At the CHGNet 0.3.0 (machine-learned potential) level, rhombohedral ordered In$_{0.5}$Ga$_{0.5}$As [R-3m, rhombohedral] (+0.75% biaxial strain in the (11-20) plane) shows a mean atomic volume of 22.3 Å³ per atom.
According to vdW-DF-C09, cubic RhPdIn$_{2}$ [Pm-3m, cubic] has a density of electronic states g(E) within roughly 0.4 eV on either side of the Fermi level of 0.514 states/eV per atom.
According to rSCAN, a sheet of Hf3TeSeS4 has a harmonic mean of the directional hole effective masses of 0.263 m_e.
At the GGA-PBEsol level, orthorhombic CuNiO$_{2}$ [Pmmm, orthorhombic] (-1% uniaxial strain along [010]) shows a mean atomic volume of 10.0 Å³ per atom.
At the PET-OMat-S (machine-learned potential) level, trigonal CsRbCdFeH$_{6}$ [P3m1, trigonal] shows a mean atomic volume of 17.2 Å³ per atom.
At the HSE level, hexagonal Ti$_{2}$RuC [P6$_{3}$/mmc, hexagonal] (remark: without LO-TO splitting) shows a highest optical phonon frequency at Γ of 614 cm⁻¹.
At the GGA-PBEsol level, orthorhombic TiNi$_{5}$ [Cmmm, orthorhombic] (remark: without LO-TO splitting) shows a highest optical phonon frequency at Γ of 282 cm⁻¹.
At the GGA-PBEsol level, tetragonal Ti$_{5}$WRu$_{4}$ [P4/mmm, tetragonal] shows a density of electronic states g(E) within roughly 0.2 eV on either side of the Fermi level of 0.488 states/eV per atom, a Hill shear modulus of 107.0 GPa, an isotropic Young's modulus in the Voigt–Reuss–Hill (VRH) scheme of 277.6 GPa, an elastic tensor component C$_{11}$ of 403.5 GPa, an elastic tensor component C$_{12}$ of 150.3 GPa and an elastic tensor component C$_{13}$ of 134.3 GPa.
According to GGA-PBEsol, trigonal Mo$_{2}$Zr$_{2}$S$_{5}$Te$_{3}$ [P3m1, trigonal] (on the lattice of Mo2W2S5Te3) has a density of electronic states g(E) within roughly 0.4 eV on either side of the Fermi level of 0.416 states/eV per atom and a largest on-site spin moment of 0.000 Bohr magnetons.
According to GGA-PBEsol, rhombohedral MgSnCl$_{6}$ [R-3, rhombohedral] has an electron effective mass of 0.64 m_e.
At the GGA-PBEsol level, Co2CuIn [P4/mmm] (remark: doubtful: it relaxed to a cell whose proportions differ from the given one's by over 8%) shows a formation energy per atom of 0.20 eV per atom.
At the r²SCAN+rVV10 level, tetragonal MgMnPd$_{6}$ [I4mm, tetragonal] shows a density of electronic states g(E) within roughly 0.2 eV on either side of the Fermi level of 0.784 states/eV per atom, a near-E$_{F}$ spin polarization of -22.16 % and a largest on-site spin moment of 4.179 Bohr magnetons.